DFT results

With r²SCAN+rVV10, we obtain for La<sub>8</sub>Sb<sub>3</sub>Te<sub>4</sub>Se (R-3m) a reflectance at a wavelength of 450 nm of 30 %, a reflectance at a wavelength of 550 nm of 26 %, a reflectance at a wavelength of 633 nm of 24 % and a reflectance at a wavelength of 650 nm of 23 %.
Calculations on Ag<sub>2</sub>As<sub>3</sub>Se<sub>6</sub> (C2/m) with DFT (r2SCAN) yield a reflectance at a wavelength of 450 nm of 61 %, a reflectance at a wavelength of 550 nm of 55 %, a reflectance at a wavelength of 633 nm of 50 % and a reflectance at a wavelength of 650 nm of 49 %.
With DFT (r2SCAN), we obtain for Ca<sub>2</sub>YAgAu<sub>2</sub>In<sub>3</sub> (Amm2) a reflectance at a wavelength of 450 nm of 50 %, a reflectance at a wavelength of 550 nm of 59 %, a reflectance at a wavelength of 633 nm of 66 % and a reflectance at a wavelength of 650 nm of 67 %.
With DFT (r2SCAN), we obtain for CaIrZn<sub>3</sub> (P4/nmm) a reflectance at a wavelength of 450 nm of 47 %, a reflectance at a wavelength of 550 nm of 61 %, a reflectance at a wavelength of 633 nm of 62 % and a reflectance at a wavelength of 650 nm of 63 %.